Calculated properties

* Ag₃AuCu (space group C2/c): GAM (remark: doubtful: it includes the strain energy of another functional's geometry) ΔE_mix vs. Immm Au₂Ag₃ and Immm Cu₂Ag₃ -3.019 meV atom⁻¹